hafnium antimonide (Hf2Sb) (I4/mmm)
functional: GGA-PBEsol
magnetic moment: 0.00 μB per atom

thulium nickel silicide (TmNi2Si2) (I4/mmm)
functional: r2SCAN meta-GGA
remark: 4f moments left out
magnetic moment: 0.00 μB per atom

Ag2CuAl2V3O12 (C2/c)
functional: r2SCAN+rVV10
magnetic moment: 0.00 μB per atom

bismuth indium sulfide (BiIn2S4) (Imma)
functional: r2SCAN+rVV10
magnetic moment: 0.00 μB per atom

HgAg2SiSe3S (Cm)
functional: r2SCAN+rVV10
magnetic moment: 0.00 μB per atom

GaZnLa3SeS6 (P63)
functional: r2SCAN+rVV10
magnetic moment: 0.00 μB per atom

BaCO3·H2O (Ama2)
functional: r2SCAN+rVV10
magnetic moment: 0.00 μB per atom

Cd17Te2 (P321)
functional: r2SCAN+rVV10
magnetic moment: 0.00 μB per atom

Cu-Sn compound Cu3Sn (P4/nmm)
functional: r2SCAN meta-GGA
magnetic moment: 0.00 μB per atom

In3Tl2KTe2Se4 (I4/mcm)
functional: r2SCAN+rVV10
magnetic moment: 0.00 μB per atom

Ni-Ag-Sn compound NiAg2Sn3 (P63/mmc)
functional: r2SCAN+rVV10
magnetic moment: 0.00 μB per atom

HfTi2Nb2C4As (P63/mmc)
functional: GGA-PBEsol
magnetic moment: 0.00 μB per atom

TlAl3Mo3O11 (P63mc)
functional: r2SCAN meta-GGA
magnetic moment: 0.00 μB per atom

potassium lanthanum iridium oxide (K3LaIrO6) (R-3c)
functional: r2SCAN meta-GGA
magnetic moment: 0.00 μB per atom

barium zinc selenide (BaZnSe2) (Pnma)
functional: r2SCAN+rVV10
magnetic moment: 0.00 μB per atom

Zn3Ni8GeSi12 (P1)
functional: r2SCAN meta-GGA
magnetic moment: 0.00 μB per atom